Formula & Symmetry & System & Theory & Remark & Result \\
\hline
IrPd$_{3}$Ge$_{2}$Si$_{2}$ & No. 6 & Ge-site Bi ($\mathrm{Bi_{Ge}}$) (site 1 of 2), 1 in 8 & r2SCAN meta-GGA & - & a-axis lattice constant 5.658 Å; lattice parameter b 3.556 Å; unit-cell parameter c 6.248 Å; average distance from the impurity site to the 8 nearest atoms 2.776 Å; change in cell volume per atom 2.773 % \\
In$_{2}$Ga$_{6}$As$_{3}$Sb$_{5}$ & No. 42 & neutral Ga-on-In antisite defect ($\mathrm{Ga_{In}}$), 32-atom cell, from the pure elements & MS-PBEl & doubtful: it includes the strain energy of another functional's geometry & formation energy E$_{f}$ -0.2 eV \\
Ag$_{2}$SnSbTe$_{4}$ & No. 10 & neutral vacancy on the Sn sublattice ($\mathrm{V_{Sn}}$), 32-atom cell & HSE03 & - & density of electronic states g(E) within roughly 0.4 eV on either side of the Fermi level 0.352 states/eV per atom \\
Ga4Al2P5As & P3m1 & neutral Ga vacancy (site 2 of 4), 36-atom cell & GGA-PBEsol & doubtful & net spin magnetic moment per cell 0.125 Bohr magnetons; largest single-site spin moment (m$_{max}$) 0.030 Bohr magnetons \\
Ga$_{4}$Al$_{3}$P$_{7}$ & No. 119 & P-site O ($\mathrm{O_{P}}$) (site 3 of 4), 14.3% O & HSE06 hybrid DFT & - & calculated largest E$_{g}$ near the Fermi energy 0.742 eV; calculated HOMO-LUMO energy gap ΔE$_{HL}$ 0.000 eV \\
Co$_{3}$Pd$_{2}$ & No. 156 & Co-site Fe ($\mathrm{Fe_{Co}}$) (site 6 of 6), 5.56% Fe & TM & - & density of electronic states g(E) within roughly 0.4 eV on either side of the Fermi level 0.869 states/eV per atom; degree of spin polarisation around E$_{F}$ -61.07 %; net spin magnetic moment per cell 37.09 Bohr magnetons; largest single-site spin moment (m$_{max}$) 2.981 Bohr magnetons \\
ScPd$_{4}$As$_{2}$ & No. 136 & (001) surface plane, 4.0 Å film & PET-OMAD-S (machine-learned potential) & - & surface energy σ 1.2 J m-2 \\
Mg$_{3}$HfNi$_{4}$ & No. 123 & (110) surface plane, 8.7 Å film & HSE06 hybrid DFT & - & work function Φ 3.9 eV \\